Compound, Symmetry, System, Theory, Remark, Result
rhombohedral CaCrF₆, R-3, -, r²SCAN, -, maximum local spin moment 1.724 μ_B
MnZn3Te4, P-42m, "+1.6% biaxial strain in the (110) plane, other dimensions held", r2SCAN+rVV10, -, maximum local spin moment 4.543 μ_B
hexagonal AuCrO₂, P6₃/mmc, -, HISS, not the ground state, maximum local spin moment 2.650 μ_B
monoclinic Cd₂MnI₂Cl₄, C2/m, -, MS2, -, maximum local spin moment 4.513 μ_B
trigonal MnPd₂O₆, P-31m, -, r2SCAN+rVV10+SOC, -, maximum local spin moment 2.849 μ_B; maximum on-site orbital magnetic moment (absolute value) 0.016 μ_B
tetragonal AgMn₂InTe₄, I-42m, -, PBEsol+SOC, -, maximum local spin moment 4.154 μ_B; maximum on-site orbital magnetic moment (absolute value) 0.032 μ_B
triclinic FrRuCl₄F₂, P-1, -, LDA, not the ground state, maximum local spin moment 1.833 μ_B
rhombohedral RbCrSe₂, R3m, -, r²SCAN, -, maximum local spin moment 3.137 μ_B